DFT results

La-Ru-Pd-Al compound LaRuPd2Al4 in R-3m, No. 166, neutral antisite aluminum on the lanthanum sublattice, periodic cell with 32 atoms by HSEsol -> electronic density of states near the Fermi level (within about 0.4 eV) 0.342 states/eV per atom
Au-Cu compound Au3Cu in Pm-3m, No. 221, substitutional bismuth impurity at the gold site, substituted fraction x = 1/24 by PBEsol (remark: doubtful) -> electronic density of states near the Fermi level (within about 0.4 eV) 0.317 states/eV per atom
Si2CGe in Pmm2, No. 25 by r2SCAN -> electronic density of states near the Fermi level (within about 0.4 eV) 0.088 states/eV per atom
HfRu6Zn in P-6m2 by PBEsol -> electronic density of states near the Fermi level (within about 0.4 eV) 1.124 states/eV per atom, Hill-averaged shear modulus G_H 84.77 GPa, Hill Young's modulus E_H 229.1 GPa, elastic modulus C11 360.0 GPa, elastic modulus C12 200.2 GPa, elastic modulus C13 188.1 GPa
CaYIr4 in F-43m, neutral H interstitial, 24-atom cell by r2SCAN+SOC -> electronic density of states near the Fermi level (within about 0.4 eV) 0.731 states/eV per atom
Cu2NiZnTe4 in I-42m, Cr substituting for Cu, 1 in 8 by r2SCAN (remark: doubtful: the cells may be in different spin or electronic states, so their differences needn't come from the stated change) -> electronic density of states near the Fermi level (within about 0.4 eV) 0.648 states/eV per atom, total spin moment m_s of the cell 1.847 Bohr magnetons
Ti2SiGe3 in C222, No. 21, substitutional gallium impurity at the silicon site, substituted fraction x = 1/6 by LDA -> electronic density of states near the Fermi level (within about 0.4 eV) 0.419 states/eV per atom
Ta-W compound Ta3W13 in Amm2, No. 38, substitutional hafnium impurity at the tantalum site (next to 2 Ta and 6 W), substituted fraction x = 1/6 by HSE06 -> electronic density of states near the Fermi level (within about 0.4 eV) 0.313 states/eV per atom
Pt5CdP (platinum cadmium phosphide) in P4/mmm, No. 123, substitutional aluminum impurity at the cadmium site, substituted fraction x = 1/4 by r2SCAN -> electronic density of states near the Fermi level (within about 0.4 eV) 0.353 states/eV per atom
Ta-Cr-Mn compound Ta2CrMn3 in R-3m, No. 166, substitutional molybdenum impurity at the tantalum site, substituted fraction x = 1/8 by r2SCAN (remark: doubtful) -> electronic density of states near the Fermi level (within about 0.4 eV) 0.752 states/eV per atom, DOS spin polarization near E_F 20.59 %, total spin moment m_s of the cell 19.03 Bohr magnetons, largest on-site spin moment 2.382 Bohr magnetons
hafnium(II) oxide (HfO) in P-62m, No. 189 by r2SCAN -> electronic density of states near the Fermi level (within about 0.4 eV) 0.040 states/eV per atom
SrFe2P4 (strontium iron phosphide) in I4/mmm, No. 139, substitutional selenium impurity at the phosphorus site, substituted fraction x = 1/16 by HSE12s (remark: doubtful: the cells may differ in a second way, such as a distortion that only some of them made, so their differences needn't come from the stated change) -> electronic density of states near the Fermi level (within about 0.4 eV) 0.190 states/eV per atom
NiPtBi2O8 (nickel platinum bismuth oxide) in P2/m, No. 10 by OFR2 -> electronic density of states near the Fermi level (within about 0.4 eV) 0.244 states/eV per atom, DOS spin polarization near E_F -1.95 %, largest on-site spin moment 1.352 Bohr magnetons
Fe5GaP (iron gallium phosphide) in P4/mmm, No. 123, neutral antisite iron on the phosphorus sublattice, periodic cell with 28 atoms by PBEsol+SOC -> electronic density of states near the Fermi level (within about 0.4 eV) 0.834 states/eV per atom, total spin moment m_s of the cell 44.17 Bohr magnetons, largest on-site spin moment 2.363 Bohr magnetons, highest atom-resolved orbital moment m_L in absolute value 0.060 Bohr magnetons
Hf5ZrC3N3 in Amm2 by rMS-RPBEl -> electronic density of states near the Fermi level (within about 0.4 eV) 0.214 states/eV per atom
Al5Ge (aluminum germanide) in Cmmm, No. 65 by EV93 -> electronic density of states near the Fermi level (within about 0.4 eV) 0.404 states/eV per atom
Mn-Fe-Pt compound MnFe8Pt3 in Cmmm, No. 65, neutral antisite iron on the platinum sublattice (next to 10 Fe and 2 Mn), periodic cell with 24 atoms by HSE12s (remark: not the ground state; doubtful: the run may have ended in a false, metastable or unconverged electronic or spin state) -> electronic density of states near the Fermi level (within about 0.4 eV) 0.272 states/eV per atom, DOS spin polarization near E_F -34.06 %, total spin moment m_s of the cell 63.91 Bohr magnetons, largest on-site spin moment 4.085 Bohr magnetons
TaPd in P4/nmm, Zr substituting for Ta, 1 in 16 by MS1 -> electronic density of states near the Fermi level (within about 0.4 eV) 0.511 states/eV per atom
Zr2MoGe2 (zirconium molybdenum germanide) in P4/mbm, No. 127, substitutional titanium impurity at the zirconium site, substituted fraction x = 1/12 by PBEsol -> electronic density of states near the Fermi level (within about 0.4 eV) 0.397 states/eV per atom
Ca4Cu3NiSi8 (calcium copper nickel silicide) in C2/m, No. 12 by r2SCAN -> electronic density of states near the Fermi level (within about 0.4 eV) 0.260 states/eV per atom, alloy formation enthalpy from the P63/mmc parent compounds CaNiSi2 and CaCuSi2 -5.088 meV per atom
YBiSe (yttrium bismuth selenide) in P4/nmm, No. 129 by MS-PBEl (remark: doubtful: the k-mesh, or the interpolation on it, may be too coarse) -> electronic density of states near the Fermi level (within about 0.4 eV) 0.124 states/eV per atom
LaYIn6 in P4/mmm, Tl substituting for In (next to 8 In, 2 La and 2 Y), 1 in 24 by LDA -> electronic density of states near the Fermi level (within about 0.4 eV) 0.455 states/eV per atom
Ca2Ir4ZnSi3 (calcium iridium zinc silicide) in P-4m2, No. 115 by r2SCAN -> electronic density of states near the Fermi level (within about 0.4 eV) 0.330 states/eV per atom
Sr-Au-Bi compound Sr2Au3Bi in Fmmm, No. 69 by r2SCAN+D3(BJ)-ATM -> electronic density of states near the Fermi level (within about 0.4 eV) 0.275 states/eV per atom
GeSi3C in R-3m, No. 166, neutral antisite silicon on the carbon sublattice, periodic cell with 40 atoms by PBEsol -> electronic density of states near the Fermi level (within about 0.4 eV) 0.087 states/eV per atom
Sr3SbO6 in R-3, No. 148 by HSEsol -> electronic density of states near the Fermi level (within about 0.4 eV) 0.568 states/eV per atom
L12 AuCu3 in Pm-3m, In substituting for Cu, 4.17% In by r2SCAN+SOC -> electronic density of states near the Fermi level (within about 0.4 eV) 0.295 states/eV per atom
CoRh2S4 (cobalt rhodium sulfide) in Fd-3m, No. 227 by BEEF-vdW -> electronic density of states near the Fermi level (within about 0.4 eV) 0.640 states/eV per atom
TaW2MoSe8 (tantalum tungsten molybdenum selenide) in Cm, No. 8, substitutional tellurium impurity at the selenium site (site 8 of 8), dopant: Te, 12.5% by HSE06+D3(BJ) -> electronic density of states near the Fermi level (within about 0.4 eV) 0.175 states/eV per atom
Ru-Rh-Al compound RuRh3Al4 in Pmmm, No. 47, neutral rhodium-site vacancy (site 2 of 2), periodic cell with 32 atoms by r2SCAN+D3(BJ) -> electronic density of states near the Fermi level (within about 0.4 eV) 0.210 states/eV per atom
Nb2WMoSe8 (niobium tungsten molybdenum selenide) in P3m1, No. 156, neutral selenium-site vacancy (site 4 of 8), periodic cell with 36 atoms by rMS-RPBEl -> electronic density of states near the Fermi level (within about 0.4 eV) 0.415 states/eV per atom
Ca2AlO4 (calcium aluminum oxide) in I4/mmm, No. 139, substitutional silicon impurity at the aluminum site, substituted fraction x = 1/5 by HSE12 -> electronic density of states near the Fermi level (within about 0.4 eV) 0.409 states/eV per atom